Computed values

| Crystal | Space group | Case | Method | Result |
|---|---|---|---|---|
| Sc3P2S | P6_3/mmc, #194 | - | r²SCAN | formation enthalpy -1.88 eV per atom |
| Y2ZnGaGeAsO2 | R3m, #160 | - | HSE | HSE06 Fermi surface complexity factor for electrons 11.7; smallest principal electron effective mass (HSE06) 0.28 m₀; me* (HSE06, heaviest direction) 5.18 m₀; smallest HSE06-calculated vertical energy difference between the electron band and the next band near the CB edge 0.46 eV; assured electron complexity factor (HSE06) 1.7; assured electron density-of-states effective mass (HSE06) 0.53 m₀ |
| Ga2SiS | R3m, #160 | - | r²SCAN | formation enthalpy -0.24 eV per atom |
| hexagonal InGaO3 | - | - | a thermal average over PBEsol's bands (fitted to HSE06's) | conduction-band conductivity mass m*σ based on HSE06 band energies 0.246 m₀ |
| KBaTiNbO6 | Pm, #6 | - | r2SCAN, of the electrons alone, at long wavelengths | birefringence δ 0.130; real part of the refractive index 2.259 |
| LiTi3N4 | Pm-3m, #221 | - | r²SCAN | density 4.72 g cm⁻³; E_compound − E_competing phases 64 meV/atom; cohesive energy of the solid 6.02 eV per atom; DOS at EF 0.15 per eV per atom |
| Y3Ga2Ge2 | Immm, #71 | - | r²SCAN | calculated bandgap energy 0.00 eV |
| Na5Ca2N | P-3m1, #164 | - | r²SCAN | plasma energy ħω_p (r2SCAN) 4.56 eV; electrical resistivity of a square nanowire 8 nm wide at 300 K (r2SCAN) 14.1 μΩ cm; Ziman resistivity ρe-ph at T = 77 K (r²SCAN) 0.94 μΩ cm; Drude relaxation time at 300 K (r2SCAN) 45.0 fs; r2SCAN phonon-limited TCR at 300 K 0.358 % per K; resistivity anisotropy ρ_max/ρ_min (r2SCAN) 32.71 |
| Rb3KSr3Bi(CO3)4SF3 | Pmm2, #25 | - | HSE06 with spin-orbit coupling | HSE06+SOC band gap 0.71 eV; HSE06 spin splitting at the valence band maximum 316 meV; coefficient of the k-linear term in the valence-band-edge spin splitting calculated with HSE06 4.04 eV Å; Rashba-like share of the spin pattern at the top of the valence band (HSE06 hybrid functional) 63 %; HSE06 share of the spin texture along one axis near the VBM 98 %; overall proportion of VBM spin polarization along one axis from HSE06 98 % |
| Zn2SeS | R3m | - | r2SCAN+rVV10 | G 32 GPa; E 85 GPa |
| Mg2CdAs2 | Fdd2, #43 | - | r²SCAN | electronic dielectric permittivity εel (r2SCAN meta-GGA) 9.80 |
| Ni6ZrO8 | Fm-3m | temperature: 300 | r²SCAN | lattice thermal conductivity κL in the c direction at 300 K from the phonon BTE with the r2SCAN functional 34.97 W/m-K; lattice thermal conductivity enhancement on isotopic purification at 300 K (r2SCAN) 8.7 % |
| Al2Zr3O6(BO3)2 | R-3, #148 | - | r²SCAN | formation enthalpy -3.25 eV per atom |
| Ti3NbB3O13 | R3, #146 | (10-10)-oriented surface | r²SCAN | γ_surf 0.92 J m-2 |
| ordered PtSn0.5Si0.5Se | R3, #146 | - | r2SCAN+rVV10 | density 10.03 g cm⁻³; E_compound − E_competing phases 63 meV/atom; cohesive energy of the solid 4.95 eV per atom |
| ScHfTe3 | P3m1, #156 | - | r²SCAN | density 6.64 g cm⁻³; E_compound − E_competing phases 123 meV/atom; cohesive energy of the solid 4.50 eV per atom; DOS at EF 0.40 per eV per atom |